Computed values

compound & symmetry & method & remark & formation energy [eV per atom] \\
\hline
SrLi2Cu & Cmcm & r2SCAN meta-GGA & - & 0.02 \\
CsRbAu$_2$SSe & Amm2 & PET-MAD-S 1.6+D3(BJ) (machine-learned potential) & - & -0.82 \\
MgCdSn2O6 & R3 & vdW-DF-C09 & doubtful: it includes the strain energy of another functional's geometry & -1.90 \\
Zr$_4$Ni$_4$LiAg & P4/mbm & PET-OMat-S (machine-learned potential) & - & -0.34 \\